DFT results

compound, space group, case, functional, remark, "direct multiphonon hole capture cross-section at room temperature, charge state 0 [cm²]", "direct multiphonon hole capture cross-section at 150 K, charge state 0 [cm²]", "direct multiphonon hole capture cross-section at 450 K, charge state 0 [cm²]", direct multiphonon hole capture coefficient at room temperature for the defect in charge state 0 [cm³/s], "thermal activation energy of σ_p near 300 K, hole capture by the defect in charge state 0 [eV]"
rutile O₂Ti, P4₂/mnm, "iridium dopant on a titanium site, total spin moment of 2 μB in the +1 charge state and 1 μB in the 0 charge state", HSE06 + one-dimensional multiphonon theory, "depends on the cell's size; the host also self-traps holes; depends on where the coupling is taken; such values missed their lab check badly, and real capture can be far faster", 5e-17, 2.7e-17, 9.8e-17, 3.6e-10, 0.04